| Compound | Space group | Case | Functional | Result |
|---|---|---|---|---|
| tetragonal ordered Ba0.5Sr0.5HfO3 | P4/mmm | +2% uniaxial strain along [110], other dimensions held | HSE06@PBE | theoretical E_g (direct) 5.598 eV |
| monoclinic ordered Si2Ge0.5Sn0.5C | Pm | Pm order with 71% unlike pairs | GGA-PBE | near-Fermi-level density of states (DOS, window half-width ≈ 0.4 eV) 0.164 states/eV per atom |
| rhombohedral ordered LiZnP0.5As0.5 | R3m | +1.2% biaxial strain in the (0001) plane | CHGNet 0.3.0 (machine-learned potential) | E_strain 0.942 meV per atom; direction-averaged in-plane stress σ_ip (positive for tension) 0.700 GPa |
| cubic PbVCs2Cl6 | Fm-3m | - | PET-OMat-S (machine-learned potential) | E_f -1.69 eV atom⁻¹ |
| orthorhombic ordered Sc0.75In0.25N | Cmmm | - | revPBE | electron effective mass m* 0.31 m0 |
| GeSnF2I2 | - | sheet | LDA | average in-plane Young's modulus of the sheet 60.63 N/m |
| orthorhombic Zr2BiKO6 | Amm2 | - | SevenNet-l3i5 (machine-learned potential) | min. optical phonon freq. at Γ (imag. as negative) -27.62 cm^-1 |
| rhombohedral HfFe2BaO6 | R3 | +2% biaxial strain in the (10-10) plane | GGA-PBE | theoretical band gap E_g 0.78 eV |